Computed values

Task: estimate the hybrid DFT (HSE06) result for hydrophilite (CaCl2).
Answer: calculated band gap 6.88 eV
When it is measured, the band gap is 10.5 eV (single crystal, XPS and quantum yield).

Task: estimate the LDA (VWN) result for PdAuAgIn (F-43m, no. 216) ((111)-plane biaxial strain: +1.5%).
Answer: calculated band gap 0.00 eV